First-principles data

Crystal & Symmetry & Case & Method & Remark & Result \\
\hline
TaNbN2 & P4/mmm & - & revTPSS & doubtful & density of states within about 0.2 eV of the Fermi energy 0.440 states/eV per atom; average band velocity magnitude at EF 8.188 10⁵ m/s \\
N2TaW & P-6m2, hexagonal & - & SCAN & - & density of states within about 0.2 eV of the Fermi energy 0.392 states/eV per atom; average band velocity magnitude at EF 5.808 10⁵ m/s \\
AlCuSe2 & Amm2, orthorhombic & under biaxial strain of +2% in the (001) plane & rev-vdW-DF2 & - & density of states within about 0.2 eV of the Fermi energy 0.223 states/eV per atom; average band velocity magnitude at EF 7.938 10⁵ m/s; strain energy 9.041 meV atom⁻¹; direction-averaged in-plane stress σip (positive for tension) 3.389 GPa \\
FeCoAgPb & F-43m & at 3 GPa & PBE & doubtful & density of states within about 0.2 eV of the Fermi energy 0.573 states/eV per atom; spin polarisation of the electronic states near the Fermi level -33.92 % \\
B2 AlRu & - & - & TPSS & - & density of states within about 0.2 eV of the Fermi energy 0.781 states/eV per atom; average band velocity magnitude at EF 5.614 10⁵ m/s \\
SnSeTe & P63mc & - & PBE+D3(BJ) & - & density of states within about 0.2 eV of the Fermi energy 0.576 states/eV per atom \\
Zr4CBi4 & I4/mmm & - & PBE & - & density of states within about 0.2 eV of the Fermi energy 0.978 states/eV per atom \\
ordered Hf0.5Ti0.5WMo & Imm2, orthorhombic & - & AM05 & - & density of states within about 0.2 eV of the Fermi energy 0.486 states/eV per atom \\
CSi & P63/mmc, hexagonal & - & PW91 & - & density of states within about 0.2 eV of the Fermi energy 0.122 states/eV per atom \\
LaLi3 & P4/mmm, tetragonal & - & r2SCAN & - & density of states within about 0.2 eV of the Fermi energy 1.469 states/eV per atom; average band velocity magnitude at EF 1.740 10⁵ m/s; ΔE (vs. Fm-3m phase) 89.20 meV atom⁻¹ \\
Hf2YZr & Pmm2, orthorhombic & uniaxially strained by +3.6% along [001] & PBE & - & density of states within about 0.2 eV of the Fermi energy 0.910 states/eV per atom; average band velocity magnitude at EF 2.727 10⁵ m/s; strain energy 10.96 meV atom⁻¹; stress along the uniaxial loading direction (positive for tension) 3.785 GPa \\
CoFe3 & P4/mmm, tetragonal & - & PBEsol & - & density of states within about 0.2 eV of the Fermi energy 0.668 states/eV per atom; average band velocity magnitude at EF 3.036 10⁵ m/s; spin polarisation of the electronic states near the Fermi level 5.07 %; maximum local spin moment 2.570 μB \\
ordered Sn0.5Ge0.5 & R3m, rhombohedral & under biaxial strain of +1% in the (0001) plane & PBEsol & - & density of states within about 0.2 eV of the Fermi energy 0.169 states/eV per atom; direction-averaged in-plane stress σip (positive for tension) 0.922 GPa \\
CoNiB & Ima2 & - & BLYP & - & density of states within about 0.2 eV of the Fermi energy 1.158 states/eV per atom; spin polarisation of the electronic states near the Fermi level -47.31 %; maximum local spin moment 0.615 μB \\
CuO2Zn & R3m, rhombohedral & - & PBEsol & - & density of states within about 0.2 eV of the Fermi energy 0.635 states/eV per atom; average band velocity magnitude at EF 2.385 10⁵ m/s \\
Ni4GeSi3 & R3 & +1.5% biaxial strain in the (10-10) plane & LDA & - & density of states within about 0.2 eV of the Fermi energy 0.372 states/eV per atom \\